Computed values

- Ag3SO4F [P-43m]: PBEsol lowest optical phonon at the zone centre (negative if imaginary) 30.24 cm⁻¹
- YZr2N3 [P-3m1]: PBEsol lowest optical phonon at the zone centre (negative if imaginary) 144.0 cm⁻¹